DFT results

Task: estimate the PET-OMat-S (machine-learned potential) result for CaLuNi2As2 (P-3m1, no. 164).
Answer: C44 39.35 GPa, Poisson's ratio ν_H in the Hill approximation 0.293, aggregate compressional wave velocity V_P 4.463 km s⁻¹, v_t (polycrystal) 2.415 km s⁻¹ and Debye temperature from elastic constants 303.2 K

Q: What does PET-MAD-S 1.6 (machine-learned potential) give for Zr4Si2CN (P-3m1)?
A: The C44 is 123.7 GPa, the Poisson's ratio ν_H in the Hill approximation is 0.291, the aggregate compressional wave velocity V_P is 6.490 km s⁻¹, the v_t (polycrystal) is 3.523 km s⁻¹ and the Debye temperature from elastic constants is 464.9 K.

Task: estimate the DFT-PBEsol result for Pt4NbW3 (I4/mmm, no. 139).
Answer: C44 194.7 GPa, Poisson's ratio ν_H in the Hill approximation 0.287, aggregate compressional wave velocity V_P 5.134 km s⁻¹, v_t (polycrystal) 2.807 km s⁻¹ and Debye temperature from elastic constants 375.7 K

Task: estimate the PET-MAD-S 1.6 (machine-learned potential) result for BaSrZn2SiSn (P3m1, no. 156).
Answer: C44 31.85 GPa, Poisson's ratio ν_H in the Hill approximation 0.204, aggregate compressional wave velocity V_P 4.253 km s⁻¹, v_t (polycrystal) 2.594 km s⁻¹ and Debye temperature from elastic constants 282.4 K

Q: What does DFT-PBEsol give for Zr3CuAl3Si2 (P-62m)?
A: The C44 is 113.0 GPa, the Poisson's ratio ν_H in the Hill approximation is 0.254, the aggregate compressional wave velocity V_P is 6.733 km s⁻¹, the v_t (polycrystal) is 3.869 km s⁻¹ and the Debye temperature from elastic constants is 504.6 K.

Q: What does PET-OMat-S (machine-learned potential) give for HfRhCuSi2 (I-4m2, no. 119)?
A: The C44 is 75.16 GPa, the Poisson's ratio ν_H in the Hill approximation is 0.339, the aggregate compressional wave velocity V_P is 5.271 km s⁻¹, the v_t (polycrystal) is 2.600 km s⁻¹ and the Debye temperature from elastic constants is 354.6 K.

Task: estimate the DFT-PBEsol result for RbCsO (F-43m, no. 216).
Answer: C44 0.40 GPa, median energy of optical transitions 5.894 eV and Poisson's ratio ν_H in the Hill approximation 0.391

Q: What does PET-OMAD-S (machine-learned potential) give for SrBaNI (P63mc)?
A: The C44 is 19.34 GPa, the Poisson's ratio ν_H in the Hill approximation is 0.274, the aggregate compressional wave velocity V_P is 3.513 km s⁻¹, the v_t (polycrystal) is 1.959 km s⁻¹ and the Debye temperature from elastic constants is 213.1 K.

Q: What does SevenNet-l3i5 (machine-learned potential) give for Ti5NbN6 (P-3m1, no. 164)?
A: The C44 is 147.3 GPa, the Poisson's ratio ν_H in the Hill approximation is 0.304, the aggregate compressional wave velocity V_P is 8.800 km s⁻¹, the v_t (polycrystal) is 4.673 km s⁻¹ and the Debye temperature from elastic constants is 725.7 K.

Q: What does DFT-HSE06 give for IrRhCdGa (F-43m)?
A: The C44 is 74.85 GPa, the Poisson's ratio ν_H in the Hill approximation is 0.344, the aggregate compressional wave velocity V_P is 4.692 km s⁻¹, the v_t (polycrystal) is 2.285 km s⁻¹ and the Debye temperature from elastic constants is 310.3 K.

Q: What does MACE-MPA-0 (machine-learned potential) give for NaSc2NbO6 (R3, no. 146)?
A: The C44 is 50.65 GPa, the max. Γ phonon freq. (computed cell) is 679.0 cm⁻¹, the Poisson's ratio ν_H in the Hill approximation is 0.287, the aggregate compressional wave velocity V_P is 6.914 km s⁻¹, the v_t (polycrystal) is 3.779 km s⁻¹ and the Debye temperature from elastic constants is 540.5 K.

Task: estimate the DFT-PBEsol result for Cs2Ag2SeTe (P-6m2, no. 187).
Answer: C44 12.43 GPa, Poisson's ratio ν_H in the Hill approximation 0.276, aggregate compressional wave velocity V_P 2.942 km s⁻¹, v_t (polycrystal) 1.637 km s⁻¹ and Debye temperature from elastic constants 168.1 K

Q: What does PET-OMat-S (machine-learned potential) give for CaAgIn5 (P4/mmm, no. 123)?
A: The C44 is 15.76 GPa, the Poisson's ratio ν_H in the Hill approximation is 0.322, the aggregate compressional wave velocity V_P is 2.951 km s⁻¹, the v_t (polycrystal) is 1.512 km s⁻¹ and the Debye temperature from elastic constants is 169.9 K.

Q: What does MEAM (force field) give for Mn5Co (P-62m, no. 189)?
A: The C44 is 31.99 GPa, the Poisson's ratio ν_H in the Hill approximation is 0.378, the aggregate compressional wave velocity V_P is 5.118 km s⁻¹, the v_t (polycrystal) is 2.266 km s⁻¹ and the Debye temperature from elastic constants is 331.9 K.

Q: What does PET-OMAD-S (machine-learned potential) give for YScCu2Ga2 (P-3m1, no. 164)?
A: The C44 is 41.17 GPa, the Poisson's ratio ν_H in the Hill approximation is 0.262, the aggregate compressional wave velocity V_P is 4.885 km s⁻¹, the v_t (polycrystal) is 2.773 km s⁻¹ and the Debye temperature from elastic constants is 354.4 K.

Task: estimate the PET-OMat-S (machine-learned potential) result for VTl2F4 (I4/mmm).
Answer: C44 1.33 GPa and Poisson's ratio ν_H in the Hill approximation 0.401

Task: estimate the HSE03 result for FrFeF6 (R-3m).
Answer: C44 2.94 GPa, maximum local spin moment 2.625 Bohr magnetons, Poisson's ratio ν_H in the Hill approximation 0.318, aggregate compressional wave velocity V_P 2.048 km s⁻¹, v_t (polycrystal) 1.058 km s⁻¹ and Debye temperature from elastic constants 131.7 K

Task: estimate the HSE12s result for NiAgAl2 (Fm-3m).
Answer: C44 73.92 GPa, Poisson's ratio ν_H in the Hill approximation 0.353, aggregate compressional wave velocity V_P 5.414 km s⁻¹, v_t (polycrystal) 2.578 km s⁻¹ and Debye temperature from elastic constants 359.2 K

Task: estimate the PET-MAD-S 1.6 (machine-learned potential) result for W4MoAl (P4/mmm, no. 123).
Answer: C44 88.05 GPa, Poisson's ratio ν_H in the Hill approximation 0.316, aggregate compressional wave velocity V_P 4.748 km s⁻¹, v_t (polycrystal) 2.463 km s⁻¹ and Debye temperature from elastic constants 328.3 K

Task: estimate the PET-OMat-S (machine-learned potential) result for TaCo2Sb2 (P-3m1, no. 164).
Answer: C44 1.57 GPa and Poisson's ratio ν_H in the Hill approximation 0.240

Q: What does PET-OMat-S (machine-learned potential) give for HfTiAl6 (P-6m2, no. 187)?
A: The C44 is 59.27 GPa, the Poisson's ratio ν_H in the Hill approximation is 0.261, the aggregate compressional wave velocity V_P is 6.003 km s⁻¹, the v_t (polycrystal) is 3.413 km s⁻¹ and the Debye temperature from elastic constants is 442.9 K.

Q: What does MACE-MPA-0 (machine-learned potential) give for LaScPd2 (P4/mmm, no. 123)?
A: The C44 is 22.07 GPa, the Poisson's ratio ν_H in the Hill approximation is 0.344, the aggregate compressional wave velocity V_P is 3.671 km s⁻¹, the v_t (polycrystal) is 1.792 km s⁻¹ and the Debye temperature from elastic constants is 216.6 K.

Task: estimate the PET-OMAD-S+D3(BJ) (machine-learned potential) result for ZrGe2N4 (R3m).
Answer: C44 93.81 GPa, Poisson's ratio ν_H in the Hill approximation 0.298, aggregate compressional wave velocity V_P 7.268 km s⁻¹, v_t (polycrystal) 3.901 km s⁻¹ and Debye temperature from elastic constants 581.5 K

Q: What does SevenNet-l3i5 (machine-learned potential) give for Sr2Cu2SSeF2 (P4mm)?
A: The C44 is 27.94 GPa, the Poisson's ratio ν_H in the Hill approximation is 0.309, the aggregate compressional wave velocity V_P is 4.277 km s⁻¹, the v_t (polycrystal) is 2.249 km s⁻¹ and the Debye temperature from elastic constants is 286.2 K.